DFT results

When Sn2CdZnO4 in P4/mmm, #123 is calculated with SevenNet-0 (machine-learned potential), the elastic constant C44 is 17.69 GPa.